Within r2SCAN, ZnNi4La (F-43m, no. 216) is found to have a Zn 3d orbital occupancy per atom of 10 and an occupied Zn 3d band centre relative to E_F of -7.26 eV. Na4OBr2 (I4/mmm, no. 139) was studied in r2SCAN, where its O 2p orbital occupancy per atom equals 5.5, its barycentre of the filled part of the O 2p band referenced to the valence band edge E_v equals -0.25 eV, its Br 4p orbital occupancy per atom equals 5.7 and its barycentre of the filled part of the Br 4p band referenced to the valence band edge E_v equals -3.04 eV. Within r2SCAN, Ni7Zr4Ge6 (Im-3m, no. 229) is found to have a Ge 4p orbital occupancy per atom of 3.1 and an occupied Ge 4p band centre relative to E_F of -3.88 eV. Within r2SCAN+rVV10, TmPbCsBr6 (P312, no. 149) is found to have a Cs 5p orbital occupancy per atom of 6.0, a barycentre of the filled part of the Cs 5p band referenced to the valence band edge E_v of -6.71 eV, a Pb 6s orbital occupancy per atom of 2.0, a barycentre of the filled part of the Pb 6s band referenced to the valence band edge E_v of -6.08 eV, a Pb 6p orbital occupancy per atom of 1.3 and a Tm 5d orbital occupancy per atom of 1.7. In3PtLi3O8 (R-3m, no. 166) was studied in r2SCAN, where its Pt 5d orbital occupancy per atom equals 7.6, its barycentre of the filled part of the Pt 5d band referenced to the valence band edge E_v equals -3.16 eV, its In 5s orbital occupancy per atom equals 0.6, its barycentre of the filled part of the In 5s band referenced to the valence band edge E_v equals -5.02 eV, its In 5p orbital occupancy per atom equals 0.7 and its barycentre of the filled part of the In 5p band referenced to the valence band edge E_v equals -3.68 eV. Within r2SCAN, CuRhCoHf (Pmmm, no. 47) is found to have a Cu 3d orbital occupancy per atom of 9.6 and an occupied Cu 3d band centre relative to E_F of -3.48 eV. Ga5RuCo4 (P4/mmm, no. 123) was studied in r2SCAN, where its Co 3d orbital occupancy per atom equals 8.0, its occupied Co 3d band centre relative to E_F equals -1.95 eV, its Ru 4d orbital occupancy per atom equals 7.5, its occupied Ru 4d band centre relative to E_F equals -2.29 eV, its Ga 4s orbital occupancy per atom equals 1.0 and its occupied Ga 4s band centre relative to E_F equals -7.83 eV. Within r2SCAN+rVV10, C30H20Co2N6O8 (P-1) is found to have a Co 3d orbital occupancy per atom of 7.2, a barycentre of the filled part of the Co 3d band referenced to the valence band edge E_v of -1.93 eV, a C 2p orbital occupancy per atom of 2.5, a barycentre of the filled part of the C 2p band referenced to the valence band edge E_v of -6.18 eV, an O 2p orbital occupancy per atom of 4.7 and a barycentre of the filled part of the O 2p band referenced to the valence band edge E_v of -4.73 eV. BiPtBa (P-6m2, no. 187) was studied in r2SCAN+rVV10, where its Bi 6p orbital occupancy per atom equals 4.0 and its occupied Bi 6p band centre relative to E_F equals -2.41 eV. Within r2SCAN, ZrTiInN (P-3m1) is found to have a Zr 4d orbital occupancy per atom of 2.8, an occupied Zr 4d band centre relative to E_F of -2.73 eV, a Ti 3d orbital occupancy per atom of 2.7, an occupied Ti 3d band centre relative to E_F of -2.40 eV, an In 5s orbital occupancy per atom of 1.1 and an occupied In 5s band centre relative to E_F of -5.73 eV. Tl3NaSb2Te6 (C2/m, no. 12) was studied in r2SCAN+rVV10, where its Te 5s orbital occupancy per atom equals 1.8, its occupied Te 5s band centre relative to E_F equals -10.81 eV, its Te 5p orbital occupancy per atom equals 4.3 and its occupied Te 5p band centre relative to E_F equals -2.17 eV. Within r2SCAN, SnNi2Sb (P-6m2, no. 187) is found to have a Ni 3d orbital occupancy per atom of 8.9, an occupied Ni 3d band centre relative to E_F of -2.16 eV, a Sn 5s orbital occupancy per atom of 1.5, an occupied Sn 5s band centre relative to E_F of -7.60 eV, a Sn 5p orbital occupancy per atom of 2.7 and an occupied Sn 5p band centre relative to E_F of -3.54 eV. AlTlRb2Cl6 (P2_1/c, no. 14) was studied in r2SCAN+rVV10, where its Rb 4p orbital occupancy per atom equals 6.0, its barycentre of the filled part of the Rb 4p band referenced to the valence band edge E_v equals -9.09 eV, its Tl 6s orbital occupancy per atom equals 1.9, its barycentre of the filled part of the Tl 6s band referenced to the valence band edge E_v equals -2.81 eV, its Tl 6p orbital occupancy per atom equals 0.8 and its Al 3p orbital occupancy per atom equals 1.6. Within r2SCAN, Bi3O3S (R-3) is found to have a S 3p orbital occupancy per atom of 4.7 and an occupied S 3p band centre relative to E_F of -3.44 eV. PdMg4Sr (Pmma, no. 51) was studied in r2SCAN, where its Pd 4d orbital occupancy per atom equals 9.7 and its occupied Pd 4d band centre relative to E_F equals -3.28 eV. HfPuLiS4 (Imma, no. 74) was studied in r2SCAN, where its Pu 6d orbital occupancy per atom equals 2.0, its Pu 5f orbital occupancy per atom equals 5.3, its barycentre of the filled part of the Pu 5f band referenced to the valence band edge E_v equals -0.95 eV, its Hf 5d orbital occupancy per atom equals 2.5, its S 3p orbital occupancy per atom equals 4.7 and its barycentre of the filled part of the S 3p band referenced to the valence band edge E_v equals -3.52 eV. Within r2SCAN+U, IrCoLa2O6 (P2_1/c, no. 14) is found to have an Ir 5d orbital occupancy per atom of 6.7, a barycentre of the filled part of the Ir 5d band referenced to the valence band edge E_v of -3.38 eV, an O 2p orbital occupancy per atom of 4.9 and a barycentre of the filled part of the O 2p band referenced to the valence band edge E_v of -3.81 eV. Within r2SCAN, SnFe3Ta2 (P6_3/mmc, no. 194) is found to have a Ta 5d orbital occupancy per atom of 4.1, an occupied Ta 5d band centre relative to E_F of -2.22 eV, a Fe 3d orbital occupancy per atom of 6.7, an occupied Fe 3d band centre relative to E_F of -2.69 eV, a Sn 5s orbital occupancy per atom of 1.3 and an occupied Sn 5s band centre relative to E_F of -9.03 eV. Zn2KRb2F7 (I4/mmm, no. 139) was studied in r2SCAN, where its F 2p orbital occupancy per atom equals 5.8 and its barycentre of the filled part of the F 2p band referenced to the valence band edge E_v equals -2.38 eV. Within r2SCAN+rVV10, HgAgCsCl4 (P2_1/m, no. 11) is found to have a Cs 5p orbital occupancy per atom of 6.0, a barycentre of the filled part of the Cs 5p band referenced to the valence band edge E_v of -7.12 eV, an Ag 4d orbital occupancy per atom of 9.9, a barycentre of the filled part of the Ag 4d band referenced to the valence band edge E_v of -1.92 eV, a Hg 5d orbital occupancy per atom of 10 and a barycentre of the filled part of the Hg 5d band referenced to the valence band edge E_v of -6.22 eV. RuZrCa2O6 (P2_1/c, no. 14) was studied in r2SCAN, where its Zr 4d orbital occupancy per atom equals 1.9, its occupied Zr 4d band centre relative to E_F equals -5.00 eV, its Ru 4d orbital occupancy per atom equals 5.8, its occupied Ru 4d band centre relative to E_F equals -4.08 eV, its O 2p orbital occupancy per atom equals 5.1 and its occupied O 2p band centre relative to E_F equals -4.15 eV. Ga5AgBa7Se15 (P31c, no. 159) was studied in r2SCAN+rVV10, where its Ag 4d orbital occupancy per atom equals 9.9, its barycentre of the filled part of the Ag 4d band referenced to the valence band edge E_v equals -3.06 eV, its Ba 5p orbital occupancy per atom equals 6.0, its barycentre of the filled part of the Ba 5p band referenced to the valence band edge E_v equals -12.47 eV, its Ga 4s orbital occupancy per atom equals 1.0 and its barycentre of the filled part of the Ga 4s band referenced to the valence band edge E_v equals -7.22 eV. Within r2SCAN, In3Zr4Sc2C3 (C2/c, no. 15) is found to have an In 5p orbital occupancy per atom of 2.3, an occupied In 5p band centre relative to E_F of -2.04 eV, a C 2p orbital occupancy per atom of 3.3 and an occupied C 2p band centre relative to E_F of -2.82 eV. Within r2SCAN, Ca6P2NS (P2_1/c, no. 14) is found to have a P 3p orbital occupancy per atom of 4.9, an occupied P 3p band centre relative to E_F of -2.85 eV, a N 2p orbital occupancy per atom of 4.9, an occupied N 2p band centre relative to E_F of -2.86 eV, a S 3p orbital occupancy per atom of 5.4 and an occupied S 3p band centre relative to E_F of -4.62 eV.